At the rVV10 level, InGa3TeSe3 (Cm) shows a Voigt–Reuss–Hill shear modulus of 14.51 GPa, a Hill-averaged Young's modulus of 37.02 GPa and a Poisson's ratio from the Hill-averaged bulk and shear moduli of 0.275. According to r2SCAN, K4Ag2Au2Se3S (Imm2) has a Voigt–Reuss–Hill shear modulus of 17.30 GPa, a Hill-averaged Young's modulus of 44.60 GPa, an energy relative to the composition-weighted average of K2AgAuS2 and K2AgAuSe2 in their P-6m2 forms of 0.315 meV per atom, a Poisson's ratio from the Hill-averaged bulk and shear moduli of 0.289, a longitudinal sound speed in the polycrystalline material of 3.295 km/s and an aggregate shear-wave velocity VS of 1.795 km/s. According to SevenNet-0+D3(BJ) (machine-learned potential), tetragonal ZnAlGaSiAs4 (No. 82) has a Voigt–Reuss–Hill shear modulus of 24.19 GPa, a Hill-averaged Young's modulus of 64.80 GPa, a Γ-point frequency of the computational cell's topmost phonon branch of 329.7 1/cm, an energy relative to the composition-weighted average of ZnGa2SiAs4 and ZnAl2SiAs4 in their I-42m forms of -2.110 meV per atom, a Poisson's ratio from the Hill-averaged bulk and shear moduli of 0.339 and a longitudinal sound speed in the polycrystalline material of 4.665 km/s. At the PBEsol level, MgZnAg4Si2S8 (Amm2) shows a Voigt–Reuss–Hill shear modulus of 19.67 GPa, a Hill-averaged Young's modulus of 53.96 GPa, a Γ-point frequency of the computational cell's topmost phonon branch of 503.4 1/cm, an optical transition energy (median) of 5.632 eV, an energy relative to the composition-weighted average of MgAg2SiS4 and ZnAg2SiS4 in their I-42m forms of 3.500 meV per atom and a Poisson's ratio from the Hill-averaged bulk and shear moduli of 0.372. At the PET-OMat-S (machine-learned potential) level, tetragonal PdCoIn4 (No. 123) shows a Voigt–Reuss–Hill shear modulus of 19.51 GPa, a Hill-averaged Young's modulus of 54.05 GPa, an elastic modulus C11 of 107.6 GPa, an elastic modulus C12 of 65.75 GPa, an elastic modulus C13 of 65.89 GPa and an elastic modulus C33 of 94.96 GPa. According to PET-OMAD-S (machine-learned potential), rhombohedral HgZn4Te5 (No. 160) has a Voigt–Reuss–Hill shear modulus of 19.24 GPa, a Hill-averaged Young's modulus of 50.71 GPa, an elastic modulus C11 of 75.55 GPa, an elastic modulus C12 of 32.65 GPa, an elastic modulus C13 of 28.90 GPa and an elastic modulus C33 of 85.29 GPa. At the EAM (force field) level, tetragonal Co3Ag2Cu2 (No. 107) shows a Voigt–Reuss–Hill shear modulus of 42.03 GPa, a Hill-averaged Young's modulus of 114.1 GPa, an elastic modulus C11 of 197.9 GPa, an elastic modulus C12 of 77.98 GPa, an elastic modulus C13 of 121.5 GPa and an elastic modulus C33 of 158.2 GPa. According to SevenNet-l3i5 (machine-learned potential), orthorhombic Sc3GaO (No. 47) has a Voigt–Reuss–Hill shear modulus of 30.80 GPa, a Hill-averaged Young's modulus of 82.51 GPa, a Poisson's ratio from the Hill-averaged bulk and shear moduli of 0.340, a longitudinal sound speed in the polycrystalline material of 5.427 km/s, an aggregate shear-wave velocity VS of 2.675 km/s and a Debye temperature from elastic constants of 347.6 K. According to PET-OMat-S (machine-learned potential), tetragonal KNa2CrO4 (No. 121) has a Voigt–Reuss–Hill shear modulus of 18.46 GPa, a Hill-averaged Young's modulus of 47.97 GPa, an elastic modulus C11 of 89.83 GPa, an elastic modulus C12 of 23.39 GPa, an elastic modulus C13 of 32.19 GPa and an elastic modulus C33 of 37.04 GPa. At the HSE06 level, tetragonal AgCdHgAlTe4 (No. 82) shows a Voigt–Reuss–Hill shear modulus of 16.34 GPa, a Hill-averaged Young's modulus of 43.43 GPa, an energy relative to the composition-weighted average of AgHg2AlTe4 and AgCd2AlTe4 in their I-42m forms of 0.843 meV per atom, a Poisson's ratio from the Hill-averaged bulk and shear moduli of 0.329, a longitudinal sound speed in the polycrystalline material of 3.263 km/s and an aggregate shear-wave velocity VS of 1.647 km/s. According to r2SCAN, trigonal AgGaS2 (No. 156) has a Voigt–Reuss–Hill shear modulus of 20.67 GPa, a Hill-averaged Young's modulus of 57.21 GPa, an elastic modulus C11 of 111.9 GPa, an elastic modulus C12 of 65.86 GPa, an elastic modulus C13 of 51.86 GPa and an elastic modulus C33 of 184.1 GPa. In experiments on AgGaS2 (I-42d), the shear modulus is 19 GPa and the Young's modulus is 52 GPa. According to PET-OMAD-S (machine-learned potential), BaMgGaSn2 (I-4m2) has a Voigt–Reuss–Hill shear modulus of 6.44 GPa, a Hill-averaged Young's modulus of 18.26 GPa, an elastic modulus C11 of 43.25 GPa, an elastic modulus C12 of 30.77 GPa, an elastic modulus C13 of 36.55 GPa and an elastic modulus C33 of 44.71 GPa. According to MACE-MPA-0 (machine-learned potential), tetragonal Ti3CoZn2 (No. 123) has a Voigt–Reuss–Hill shear modulus of 33.12 GPa, a Hill-averaged Young's modulus of 91.22 GPa, an elastic modulus C11 of 155.3 GPa, an elastic modulus C12 of 111.3 GPa, an elastic modulus C13 of 108.7 GPa and an elastic modulus C33 of 147.3 GPa. According to PET-OMAD-S (machine-learned potential), tetragonal Ag3PSe4 (No. 121) has a Voigt–Reuss–Hill shear modulus of 13.15 GPa, a Hill-averaged Young's modulus of 36.61 GPa, an elastic modulus C11 of 68.70 GPa, an elastic modulus C12 of 51.66 GPa, an elastic modulus C13 of 49.88 GPa and an elastic modulus C33 of 65.46 GPa. According to SevenNet-l3i5+D3(BJ) (machine-learned potential), rhombohedral RhAl3S6 (No. 148) has a Voigt–Reuss–Hill shear modulus of 39.50 GPa, a Hill-averaged Young's modulus of 103.1 GPa, an elastic modulus C11 of 160.5 GPa, an elastic modulus C12 of 66.91 GPa, an elastic modulus C13 of 60.02 GPa and an elastic modulus C33 of 112.4 GPa. At the SevenNet-l3i5 (machine-learned potential) level, monoclinic Ba2LuScAu2Te6 (No. 12) shows a Voigt–Reuss–Hill shear modulus of 11.13 GPa, a Hill-averaged Young's modulus of 29.98 GPa, a Γ-point frequency of the computational cell's topmost phonon branch of 180.3 1/cm, a Poisson's ratio from the Hill-averaged bulk and shear moduli of 0.347, a longitudinal sound speed in the polycrystalline material of 2.571 km/s and an aggregate shear-wave velocity VS of 1.246 km/s. According to EAM (force field), tetragonal AgCuAl3 (No. 107) has a Voigt–Reuss–Hill shear modulus of 33.08 GPa, a Hill-averaged Young's modulus of 89.57 GPa, an elastic modulus C11 of 165.9 GPa, an elastic modulus C12 of 70.96 GPa, an elastic modulus C13 of 86.94 GPa and an elastic modulus C33 of 111.8 GPa. According to PET-OMat-S (machine-learned potential), trigonal Nb3MoCo8 (No. 156) has a Voigt–Reuss–Hill shear modulus of 93.83 GPa, a Hill-averaged Young's modulus of 242.6 GPa, an elastic modulus C11 of 350.4 GPa, an elastic modulus C12 of 129.9 GPa, an elastic modulus C13 of 120.9 GPa and an elastic modulus C33 of 316.0 GPa. At the PBEsol level, trigonal Cs3ClBr2 (No. 164) shows a Voigt–Reuss–Hill shear modulus of 5.96 GPa, a Hill-averaged Young's modulus of 15.53 GPa, an elastic modulus C11 of 20.81 GPa, an elastic modulus C12 of 7.71 GPa and an elastic modulus C13 of 11.04 GPa. At the PET-MAD-S 1.6 (machine-learned potential) level, Y8C3NSe4 (R-3m) shows a Voigt–Reuss–Hill shear modulus of 75.37 GPa, a Hill-averaged Young's modulus of 179.0 GPa, an elastic modulus C11 of 189.9 GPa, an elastic modulus C12 of 41.57 GPa, an elastic modulus C13 of 50.51 GPa and an elastic modulus C33 of 194.8 GPa. According to PET-MAD-S 1.6 (machine-learned potential), trigonal Cd5Zn3S3Se5 (No. 156) has a Voigt–Reuss–Hill shear modulus of 18.17 GPa, a Hill-averaged Young's modulus of 49.10 GPa, an elastic modulus C11 of 75.80 GPa, an elastic modulus C12 of 41.88 GPa, an elastic modulus C13 of 39.42 GPa and an elastic modulus C33 of 104.1 GPa. According to SevenNet-0 (machine-learned potential), cubic PbSO (No. 198) has a Voigt–Reuss–Hill shear modulus of 6.05 GPa, a Hill-averaged Young's modulus of 17.60 GPa, a Γ-point frequency of the computational cell's topmost phonon branch of 413.7 1/cm, a Poisson's ratio from the Hill-averaged bulk and shear moduli of 0.454, a longitudinal sound speed in the polycrystalline material of 3.069 km/s and an aggregate shear-wave velocity VS of 0.891 km/s. At the PET-OMat-S (machine-learned potential) level, tetragonal Fe3Pt2Pd (No. 123) shows a Voigt–Reuss–Hill shear modulus of 131.2 GPa, a Hill-averaged Young's modulus of 289.1 GPa, an elastic modulus C11 of 354.1 GPa, an elastic modulus C12 of -20.94 GPa, an elastic modulus C13 of 57.74 GPa and an elastic modulus C33 of 201.4 GPa. According to PET-OMAD-S (machine-learned potential), trigonal MgZn3Se3Te (No. 156) has a Voigt–Reuss–Hill shear modulus of 21.18 GPa, a Hill-averaged Young's modulus of 56.18 GPa, an elastic modulus C11 of 84.39 GPa, an elastic modulus C12 of 42.17 GPa, an elastic modulus C13 of 33.23 GPa and an elastic modulus C33 of 98.98 GPa.